Sc4InY2N7 (R-3m), under 4.5 GPa by PET-OMAD-S (machine-learned potential) => volume 11.9 Å³ per atom